DFT results

a-Si2N2O with mixed termination (1.7 NH2 + 3.4 OH + 3.4 NH per nm²), reaction N-H* + Hf(OtBu)4 → N-Hf(OtBu)3* + tBuOH (Hf(OtBu)4 = tetrakis(tert-butoxo)hafnium), 1.18 nm² of surface per supercell by r2SCAN+rVV10 (remark: its edge-sharing tetrahedra may be unusually reactive; one patch of a glass that a learned potential made; the slab has a lower form) => length of the new Hf-N bond in the product 2.05 angstrom
silicon (100)-(2×1) surface in which every dimer carries one NH2 group and one hydrogen atom (NH2 always on the same side of the row), reaction N-H* + Hf(MeCp)2Me(OMe) → N-Hf(MeCp)2(OMe)* + CH4 (Hf(MeCp)2Me(OMe) = methoxo(methyl)bis(methylcyclopentadienyl)hafnium), 1.18 nm² of surface per supercell by r2SCAN+rVV10 => length of the new Hf-N bond in the product 2.11 angstrom